compound	symmetry	method	remark	formation energy referenced to the I4/mmm phases of YSc₃N₄ and YAl₃N₄ [meV/atom]
YSc2AlN4	I-4m2	DFT-LDA	doubtful: the cell and its end members may not have kept one structure	73.53